With HSE06, we obtain for Ca1 O8 V4 (Cm) a calculated bandgap of 1.29 eV.
With r2SCAN, we obtain for Co3 N1 (P6_322) a logarithmic derivative of the magnetic moment with respect to volume of 1.43 and an incompressibility K of 202 GPa.
Calculations on Br5 Cl1 Cs2 Tc1 (I4mm) with HSE06 yield a calculated minimum direct energy gap of 2.78 eV.
Calculations on Au1 Ni1 Rh1 Ti1 (Pmmm) with r2SCAN yield a reflectance (λ = 450 nm) of 67 %, a reflectance (λ = 550 nm) of 67 %, a reflectance (λ = 633 nm) of 65 % and a reflectance (λ = 650 nm) of 65 %.
With r2SCAN, we obtain for As1 Nb2 Pd8 (Immm) a real part ε_1 of the complex permittivity for 633 nm light of 14 and an imaginary part of the dielectric function at 633 nm of 33.
Calculations on TlPuV2O8 (C2/m) with r2SCAN yield a N_v at 300 K of 2e+20 per cm³, a splitting between the top valence band and the next same-spin band of 0.07 eV and an energy separation between the spin-up and spin-down valence-band maxima of 0.59 eV.
With r2SCAN, we obtain for Ag2Au8Si (Imm2) a mean imaginary part of the interband dielectric function from 800 to 2500 nm of 67.
With r2SCAN, we obtain for Co1 Np1 O8 Pb2 (Cmmm) a formation energy of -1.66 eV per atom.
With r2SCAN, we obtain for C6 Co1 N6 Na1 Rb2 (P2_1/c) a stiffness matrix element C11 of 27.6 GPa, a stiffness matrix element C12 of 20.0 GPa, a stiffness matrix element C13 of 12.4 GPa, a stiffness matrix element C22 of 35.8 GPa, a stiffness matrix element C23 of 12.7 GPa and a stiffness matrix element C33 of 37.5 GPa.
Calculations on Br5 La2 (P2_1/m) with r2SCAN+rVV10 yield a distance to the convex hull of 0.0 meV atom⁻¹, an E_coh of 4.48 eV per atom and a mass density of 5.02 g/cm³.
With r2SCAN, we obtain for Al1 Lu1 O3 (Imma) a per-atom electron population of the occupied Lu(5d) states of 1.2, a mean energy of the filled lutetium 5d states measured from the valence band edge of -2.86 eV, a per-atom electron population of the occupied Lu(4f) states of 14, a mean energy of the filled lutetium 4f states measured from the valence band edge of -2.08 eV, a per-atom electron population of the occupied Al(3p) states of 0.7 and a mean energy of the filled aluminum 3p states measured from the valence band edge of -4.00 eV.
Calculations on Cd4TeSeS2 (I-42m) with r2SCAN+rVV10 yield a per-atom electron population of the occupied Se(4p) states of 5.2, a mean energy of the filled selenium 4p states measured from the valence band edge of -2.07 eV, a per-atom electron population of the occupied S(3p) states of 5.2 and a mean energy of the filled sulfur 3p states measured from the valence band edge of -2.38 eV.
With r2SCAN+rVV10 shifted to the HSE06 gap, we obtain for Na2CeTbSe4 (P2/m) a refractive index n for 589 nm light polarised normal to (001) of 2.17, an index of refraction along b at a wavelength of 589 nm of 2.30 and a RI at 589 nm (along a) of 2.30.
With r2SCAN, we obtain for La2Zn3 (Cmcm) a mean atoms-in-molecules (AIM) charge on La of 1.16 e and a mean atoms-in-molecules (AIM) charge on Zn of -0.78 e.
With r2SCAN+U, we obtain for Ba4FePu3O12 (P-1) a conduction-band effective mass of 23.00 m_0.
Calculations on F7 Fe4 O1 (Cc) with r2SCAN+U yield a mean atoms-in-molecules (AIM) charge on Fe of 1.70 e, a mean atoms-in-molecules (AIM) charge on O of -1.20 e and a mean atoms-in-molecules (AIM) charge on F of -0.80 e.
With HSE06, we obtain for H6 Ir1 Na1 Rb2 (Fm-3m) a calculated minimum direct energy gap of 3.61 eV, a calculated band gap including spin-orbit coupling of 3.17 eV and a calculated minimum vertical band gap in the presence of SOC of 3.26 eV.
With r2SCAN, we obtain for La2 Pd3 Pt1 Sn4 (P-4m2) a real part ε_1 of the complex permittivity for 633 nm light of -6.3 and an imaginary part of the dielectric function at 633 nm of 14.
With r2SCAN, we obtain for Ge3 N1 Ti5 (P6_3/mcm) an interband contribution to ε_2 at 3 eV of 17 and an interband contribution to ε_2 at 5 eV of 12.
With r2SCAN, we obtain for Pd4 Rh1 Y5 (P4/mmm) a D(E_F) of 0.57 per eV per atom.
Calculations on La2RhPd3As4 (P-4m2) with r2SCAN yield an interband contribution to ε_2 at 0.5 eV of 71, an interband contribution to ε_2 at 0.75 eV of 54, an interband contribution to ε_2 at 1 eV of 28, an interband contribution to ε_2 at 1.25 eV of 20, an interband contribution to ε_2 at 1.5 eV of 15 and an interband contribution to ε_2 at 2 eV of 13.
Calculations on C6H6Li2O6 (C2/m) with r2SCAN+rVV10 yield an energy separation between the two highest valence bands of 0.09 eV.
With r2SCAN, we obtain for LaNb2Al4 (I4/mmm) a volume-normalised absorption cross-section of a small spherical particle in water over 400–700 nm of 13 μm²/μm³ and a volume-normalised absorption cross-section of a small spherical particle in water over 700–1350 nm of 5.4 μm²/μm³.
With r2SCAN, we obtain for Al3 Nd1 O8 Pb2 (Pn-3m) a compression modulus of 107 GPa.
With HSE06, we obtain for F6 Li1 Na1 Te1 (P4_2nm) a calculated minimum direct energy gap of 5.40 eV, a calculated band gap including spin-orbit coupling of 5.16 eV and a calculated minimum vertical band gap in the presence of SOC of 5.17 eV.
With r2SCAN+rVV10, we obtain for Br1 Cl6 K1 Tc1 (C2) a net spin moment of 0.00 μB per atom.
With r2SCAN+rVV10, we obtain for Ag1 Al1 Cr4 Te8 (F-43m) a mean energy of the filled tellurium 5s states measured from the valence band edge of -11.41 eV, a per-atom electron population of the occupied Te(5p) states of 4.5 and a mean energy of the filled tellurium 5p states measured from the valence band edge of -2.96 eV.
Calculations on BaYFe4O7 (P21) with r2SCAN+U yield a calculated bandgap of 1.68 eV.
Calculations on Co9 Hf1 La2 (R-3m) with r2SCAN yield a magnitude of e²qQ/h at the Hf site of 1672 MHz and a max. NQR freq. (Hf) of 358 MHz.
Calculations on Ni1 Pt1 Rh1 V1 (I-4m2) with r2SCAN yield a D(E_F) with spin-orbit interaction of 0.81 per eV per atom and a binding energy per atom relative to free atoms (SOC included) of 5.33 eV per atom.
With r2SCAN, we obtain for Cu1 Pt2 Sn1 (P4/mmm) a reflectance (λ = 450 nm) of 51 %, a reflectance (λ = 550 nm) of 55 %, a reflectance (λ = 633 nm) of 54 % and a reflectance (λ = 650 nm) of 54 %.
Calculations on Np3 Rb4 S8 Sc1 (R-3m) with r2SCAN+rVV10 yield a mean atoms-in-molecules (AIM) charge on Rb of 0.79 e, a mean atoms-in-molecules (AIM) charge on Sc of 1.89 e, a mean atoms-in-molecules (AIM) charge on Np of 1.87 e and a mean atoms-in-molecules (AIM) charge on S of -1.34 e.